First-principles data

Task: estimate the HSE06 result for vacant O site near the boundary between HfO2 and GaAs(110) (3.2 Å into the amorphous HfO2 from interface 1, the upper (110) face of GaAs against HfO2, at a site bonded to 4 Hf, Fermi level at the VBM of GaAs, against O2 molecules) (remark: one site in one model; not checked against measurements).
Answer: defect formation energy in charge state +1 5.83 eV and defect formation energy in charge state 0 6.27 eV

Q: What does ωB97X-D3(BJ) give for the reactant-side complex (gas-phase protolysis, HfCl3F + HF → HfCl2F2 + HCl) (in the singlet electronic state)?
A: The H-Cl bond distance (bond that forms during the reaction) is 2.30 Å and the bond order (Mayer) of the H–Cl bond formed on going from reactants to products is 0.07.

Q: What does TASK on r²SCAN geometries give for 4H-SiC (space group P6₃mc) with 1.56% of the C atoms replaced by Be (7.6×10²⁰ cm⁻³) (dopants: neutral and periodic, site: quasi-cubic, neighbors: 4 Si, lattice: undoped r2SCAN, site symmetry: 3m, SOC: off) (remark: not checked against measurements; another form is close in energy, and other methods may prefer it)?
A: The normalized valence-band group velocity (to the undoped band), corrected for dopant-superlattice folding, at the one-hole-per-dopant level is 0.95, the retained unfolding weight (valence band, at the level for 1 hole per dopant) is 77 %, the Be share of the valence band at the Fermi level for one hole per dopant is 0.6 % and the valence-band projection onto the replaced host atom prior to doping, at the Fermi level of one hole per dopant is 1.1 %.

Task: estimate the DD-PBE0 on HSE06 geometries result for B at the Ga position next to Sc at the Ga position in wurtzite GaN in P63mc (charge +1, spin 1/2, about Cs symmetry, nucleus: Ga with 4 N at 1.94 to 1.95 Å, 3.49 Å from the atom with the most spin) (remark: the isotropic part lacks core polarization).
Answer: ⁶⁹Ga isotropic hyperfine coupling -9.60 MHz and ⁶⁹Ga anisotropic hyperfine parameter b (A∥ = a + 2b) 0.47 MHz

Q: What does r²SCAN ΔSCF give for an N atom (bonded to 6 Ta at 2.18 to 2.29 Å; 3.2 Å from the defect's centre; 4.4 Å into the electrode from the electrode's outer plane) at an N vacancy (4.4 Å into the electrode from the electrode's outer plane) in a stack of amorphous Al2O3 film with TaN(001) top and bottom electrodes and 4.8 × 10¹⁴ cm⁻² of extra oxygen (remark: atoms' shifts narrowly missed their lab check; one small model of the interface; the stack has a lower, rebuilt form)?
A: The N 1s core-level shift (CLS) referenced to the same atom in the defect-free cell is -0.40 eV.

Q: What does r²SCAN molecular dynamics give for the recoil ejection of Br from the surface of HBr-dosed clean amorphous InGaZnO4, 0.9 HBr/nm² (T = 0 K, cell area A = 1.16 nm², E_recoil = 4.507 eV, outward and ⊥ surface, outermost Br bound to 2 substrate Zn atoms, single trajectory) (remark: the fragment may still share charge with the slab where its flight was stopped; a learned potential made the glass)?
A: The vertical rise Δz of Br at 16.3 fs is 0.52 Å, the vertical rise Δz of Br at 34.3 fs is 1.04 Å, the vertical rise Δz of Br at 53.8 fs is 1.52 Å, the vertical rise Δz of Br at 77.8 fs is 2.01 Å and the vertical rise Δz of Br at 107.8 fs is 2.52 Å.

Q: What does HSE06 give for N on the O site next to N on the O site in sinoite (Si2N2O) (charge +1, spin 1/2, about Cs symmetry, nucleus: Si with 4 N at 1.69 to 1.84 Å, 2.7 Å from the atom with the most spin, mean of 2 alike)?
A: The Voronoi spin population of the atom is 0.008 electrons, the integrated s spin density inside the atomic PAW sphere is -0.001 electrons, the net p-electron spin within the atom's projector augmented-wave sphere is -0.002 electrons and the atomic d spin population ρd (PAW sphere) is 0.004 electrons.

Task: estimate the B3LYP-D4/C-PCM with no outer waters result for [Ge(C2H3O2)2(OH)3]⁻ in aqueous solution (trigonal bipyramidal, singlet, ligand bound by 2 carboxyl O; ligand, in any protonation state: acetate).
Answer: highest ν_harm 3793 cm^-1

Q: What does r²SCAN with HSE06 band edges give for Sn at the As position in ordered AlSb0.125As0.875 in F-43m (ordered alloy, 24g site, 4 Al neighbours at a mean 2.47 Å) (remark: this method missed its lab check)?
A: The (0/1-) level relative to the valence band maximum is 0.85 eV and the (0/1-) level's depth below the conduction band minimum is 0.80 eV.

Task: estimate the harmonic transition-state theory on r²SCAN+rVV10//rev-vdW-DF2 result for the reaction Cu(Me-amd)* → Cu* + Me-amd* on Al-terminated θ-CuAl2(001) precovered with 6.8 CH3 per nm² (1.46 nm² cell, Me-amd: N,N'-dimethylacetamidinate) (remark: the same calculation in rev-vdW-DF2 missed its lab check on clean surfaces' barriers; the saddle has no imaginary mode on a rigid slab; the surface itself rearranges; the layer rearranges into a higher form than its reference, and a lower one may exist; may be too fast, as any rise to the separated fragments isn't counted).
Answer: log₁₀ of the reaction probability per gas-surface collision at 300 °C, without blocking by the layer 0.0

Task: estimate the r2SCAN result for an O atom (bonded to 2 In and 2 Ga; to 1 In and 2 Ga without the defect; 3.45 Å from the defect) at interstitial H (charge +1; as a hydroxyl; nearest metals In at 2.6 Å, In at 2.8 Å, In at 2.8 Å, Ga at 3.3 Å and In at 3.6 Å) in a-InGaO (In:Ga = 2:1) (remark: not checked against measurements; a learned potential made the glass; without the cell's charged background, about 0.2 eV higher per unit of positive charge; with the core hole its sign may differ).
Answer: initial-state O 1s core-level binding energy shift relative to the O average in the defect-free film 0.02 eV and initial-state O 1s core-level binding energy shift relative to the same atom in the defect-free structure -0.19 eV

Q: What does RPBE//rev-vdW-DF2 give for NO adsorbed on PF3-precovered Ru(0001) with 2.9 PF3 per nm² (in-plane cell area 1.02 nm²) (remark: the same calculation in rev-vdW-DF2 missed its lab check on clean surfaces)?
A: The adsorption energy (negative values indicate binding) is -2.06 eV and the ΔΔE_ads vs. clean surface (positive = weaker binding) is 0.12 eV.

Q: What does HSE06 give for S at the N position next to Ti at the Al position in wurtzite AlN in P63mc (charge +1, spin 1/2, about Cs symmetry, nucleus: Al with 4 N at 1.86 to 1.94 Å, 2.76 Å from the atom with the most spin, mean of 2 alike) (remark: the isotropic part lacks core polarization)?
A: The smallest-magnitude principal value of the ²⁷Al hyperfine tensor is 11.7 MHz, the aluminum-27 A-tensor principal value ranked second by magnitude is 12.8 MHz and the largest-magnitude principal value of the ²⁷Al hyperfine tensor is 13.2 MHz.

Task: estimate the harmonic transition-state theory on optB88-vdW//rev-vdW-DF2 result for the reaction Rh(MeCp)(chd)* → Rh(chd)* + (MeCp)* on Rh(211) precovered with 1.7 (MeCp) per nm² (1.78 nm² cell, chd: 1,3-cyclohexadiene) (remark: the same calculation in rev-vdW-DF2 missed its lab check on clean surfaces' barriers; an adsorbed state may be short-lived; the layer has a lower arrangement that the search missed; the barrier may be far too high, as the top wasn't joined to the reactant; no saddle, as the path falls straight to the products; may be too fast, as any rise to the separated fragments isn't counted).
Answer: log10 of the forward rate constant in s⁻¹ at 200 °C 7.8, log10 of the forward rate constant in s⁻¹ at 300 °C 8.6 and log10 of the forward rate constant in s⁻¹ at 400 °C 9.2

Task: estimate the HSE06 on r²SCAN+rVV10 geometries result for the (10-10) 180° domain wall in R3c LiTaO3 (the X wall) (remark: not checked against measurements; the cell's two walls differ).
Answer: barrier to domain-wall propagation by one step, whole wall moving together 10.9 mJ/m²

Task: estimate the r²SCAN+rVV10//rev-vdW-DF2 result for the reaction Zr(CH3O)(MeCp)2* → Zr(MeCp)2* + CH3O* on Si-terminated ZrSi2(021) (axes c < a < b) (remark: this method puts whole depositions too far uphill).
Answer: surface reaction energy ΔE, each adsorbate in its own cell -0.65 eV

Task: estimate the B2GP-PLYP-D3(BJ)//ωB97X-D3(BJ) result for the gas-phase dissociation Hf(OMe)4(thf) → Hf(OMe)4 + THF (thf: tetrahydrofuran) (remark: not checked against measurements).
Answer: bond dissociation energy (BDE) at 0 K 0.61 eV

Q: What does HSE06-D3(BJ)//r²SCAN+rVV10 give for the etch step (*C)3Si• + CH2F2(g) → (*C)3SiF + CH2F(g) (the dangling bond taking F from CH2F2) on H/4H-SiC(0001) at a coverage of one H on every surface Si site (simulation cell of 0.98 nm²) (remark: on the hexagonally stacked one of this polytype's two terraces)?
A: The calculated electronic gap of the starting thin slab model, counting surface states is 2.21 eV, the E_HOMO − E_vac of the slab before reaction is -5.63 eV, the position of the slab's lowest empty level prior to reaction, with the vacuum level set to zero is -3.42 eV, the calculated energy gap Eg of the thin slab with its surface states at the transition state is 1.00 eV, the calculated electronic band gap of the thin slab model at the end of the step, including surface states, with any evolved gas removed is 3.42 eV and the top of the slab's occupied states relative to vacuum at the end of the step, with any evolved gas removed is -6.71 eV.

Q: What does HSE06 ΔSCF on r²SCAN geometries give for Al at the Ti position next to F at the O position in tetragonal SrTiO3 (charge 0, on the O site with 2 Ti at 1.96 Å and 4 Sr at 2.76 Å, atom: F with 1 Al at 1.95 Å, 1 Ti at 2.21 Å and 4 Sr at 2.71 to 2.84 Å, part of the defect) (remark: such values missed their lab check, which had only other elements)?
A: The F 1s XPS chemical shift vs. F on the O site (q = +1) is 0.06 eV.

Task: estimate the r2SCAN result for La diffusion via vacancies in WC in P-6m2 (substitutional on the W site, paired with a W vacancy, chemical potentials limited by the elemental phases or spontaneous vacancy formation, competing compounds neglected) (remark: this method missed its lab check; may not be converged with the cell's size; diffusion in real samples may be far faster).
Answer: W-rich activation energy for diffusion via equilibrium vacancies 9.07 eV and C-rich activation energy for diffusion via equilibrium vacancies 8.61 eV

Q: What does rev-vdW-DF2//r²SCAN+rVV10 give for the reaction H2 → H* + H* (dissociative adsorption) on β-Ga2O3(010), bare (A = 1.37 nm² per surface cell) (remark: r2SCAN+rVV10 missed its lab check on barriers)?
A: The energy barrier measured from the adsorbed state is 0.06 eV and the energy of the transition state above the separated reactants is -0.12 eV.

Q: What does LAK on r²SCAN geometries give for wz-CdS (P6_3mc) with 2.78% Al substitution on the Cd sublattice, 5.5×10²⁰ cm⁻³ (periodic impurity array (q = 0), undoped r2SCAN+rVV10 latt. params., w/o SOC) (remark: the same calculation in HSE06 missed its lab check)?
A: The calculated bandgap shift of the undoped host with the same number of added electrons and a uniform compensating background is 0.000 eV, the optical bandgap increase of the undoped host with as many excess electrons in a homogeneous neutralizing background is 1.026 eV, the electron optical effective mass (undoped host, same electron concentration, jellium background) is 0.382 m0 and the bare free-carrier plasmon energy of the impurity-free host with the same number of added electrons in jellium is 1.41 eV.

Task: estimate the rev-vdW-DF2 result for the band of the umbrella of GeH3 bonded to Ge (one mode per cell) at the reacting site after the step Ge2H6(g) → Ge2H5* + H* (at the two atoms of one dimer (bare Si and bare Si)) on H/Si(001)-(2×1) (fully covered apart from the reacting sites) (in-plane cell area of 2.4 nm²) (remark: not checked against measurements; the product may have lower forms).
Answer: out-of-plane IR intensity per cell 8.8 km/mol

Q: What does optB88-vdW//rev-vdW-DF2 give for adsorbed N(CH3)3 on Al-terminated NiAl(100) (remark: the same calculation in rev-vdW-DF2 missed its lab check)?
A: The adsorption energy (negative values indicate binding) is -1.25 eV and the E_form (ref. CH4(g), NH3(g), H2(g)) is 1.37 eV.

Q: What does rev-vdW-DF2 with HSE06 band edges give for interstitial O in InAl3As4 in P-43m (an ordered alloy, with the pure elements as reservoirs) (remark: a lower state may be missing; not checked against measurements)?
A: The formation energy for EF in the middle of the band gap is -2.04 eV and the most stable charge state with the Fermi level at midgap is -2 e.

Task: estimate the r²SCAN ΔSCF result for C at the O position next to Ta at the Hf position in m-HfO2 (charge -1, on the O site with 4 Hf at 2.14 to 2.25 Å, atom: Hf with 6 O at 2.06 to 2.28 Å and 1 C at 2.17 Å, 2.2 Å from the defect) (remark: such values missed their lab check, which had only other elements; the frozen core may make Hf's shifts 10 to 20% too large).
Answer: Hf 4f core-electron binding energy shift (ΔCEBE) relative to the pristine lattice -0.96 eV, Hf 4f initial-state CLS vs. defect-free bulk -0.67 eV and ΔEB(Hf 4f) due to final-state effects (vs. the pristine host) -0.29 eV

Task: estimate the r²SCAN on HSE06 geometries result for Cl at the O position next to N at the O position in monoclinic ZrO2 (charge +1, spin 1/2, on the O site with 3 Zr at a mean 2.09 Å and the O site with 3 Zr at a mean 2.09 Å, about C1 symmetry, nucleus: Zr with 5 O at 2.04 to 2.24 Å, 1 N at 2.16 Å and 1 Cl at 2.63 Å, 2.16 Å from the atom with the most spin) (remark: this charge is never the stable one).
Answer: Voronoi spin population of the atom -0.009 electrons

Task: estimate the TASK on r²SCAN geometries result for F-doped anatase TiO2 (I41/amd) with 1.56% of the O sites substituted (9.1×10²⁰ cm⁻³) (regularly spaced neutral dopants, constrained to the pristine r2SCAN cell, no SO coupling) (remark: not checked against measurements).
Answer: valence-band shift ΔEv relative to the undoped crystal, aligned at the host cores -0.050 eV, spectral weight retained by the valence band edge 97 %, fraction of the valence band edge state on fluorine 0.1 %, dopant-induced CB edge shift (host-core reference) 0.039 eV, Bloch character retained by the conduction band edge 99 % and percentage contribution of fluorine to the conduction band minimum (CBM) 0.0 %

Task: estimate the DD-RSH-CAM result for interstitial Ru in rutile MgF2 in P42/mnm (remark: a lower state may be missing; less sure for a partly filled d or f shell; the host's gap may be too wide; this method missed its lab check).
Answer: (0/2-) level relative to the valence band maximum 12.15 eV and (0/2-) level's depth below the conduction band minimum 2.06 eV

Task: estimate the transition-state theory on r²SCAN+rVV10 result for the etch step (*N)2(*NH)SiF + HF(g) → (*N)(*NH)SiF2 + *NH (HF breaking the Si-N back bond (to *N)) on a-Si3N4 (4.3 F nm⁻², 4.3 NH nm⁻²) (fourfold-coordinated Si, initially 1.59 Å from F and 1.69/1.80/1.84 Å from its N neighbors, 1.80 Å bond dissociates, 1.16 nm² simulation cell) (remark: this method missed its lab check on barriers; its edge-sharing tetrahedra may be unusually reactive; one patch of a glass that a learned potential made; one site of one small amorphous model; the surface is metastable, as it has a lower form).
Answer: log10 of the reaction rate per free site in s⁻¹ from the gas phase at 1 Torr and 25 °C -8.8, log10 of the reaction rate per free site in s⁻¹ from the gas phase at 1 Torr and 250 °C -4.2, log10 of the reaction rate per free site in s⁻¹ from the gas phase at 1 Torr and 600 °C -1.6, log10 of the rate constant in s⁻¹ for reaction from the adsorbed state at 25 °C -6.9, log10 of the rate constant in s⁻¹ for reaction from the adsorbed state at 250 °C 1.1 and log10 of the rate constant in s⁻¹ for reaction from the adsorbed state at 600 °C 5.3

Q: What does PBE0-D3(BJ) on r²SCAN+rVV10 geometries give for the reaction La-O + H2 → La-H + H-O of one molecule with one La-O bond in La2O3 (amorphous) (reaction at one typical 2.86 Å bond, where the attacked La has 8 O ligands and the departing O binds 4 La at 92°, 93° and 159° to that bond) (remark: a learned potential made the glass; the molecule falls apart with no barrier)?
A: The calculated cell bandgap at the Γ point after the reaction is 5.25 eV.

Q: What does HSE06-D3(BJ)//r²SCAN+rVV10 give for the etch step (*Ge)3GeBr + HBr(g) → (*Ge)2GeBr2 + *GeH (HBr breaking the Ge-Ge back bond) on H-terminated Ge(111) (one H per surface Ge atom) (simulation cell of 1.25 nm²) (remark: not checked against measurements)?
A: The reactant adsorption energy (negative if bound) is -0.29 eV and the product energy relative to the separated reactants is 0.45 eV.